DFT results

[TPSS] CdAlInO4 in Imma (remark: doubtful: it includes the strain energy of another functional's geometry): ΔH_mix relative to CdIn2O4 (Fd-3m) and CdAl2O4 (Fd-3m) = 33.06 meV/atom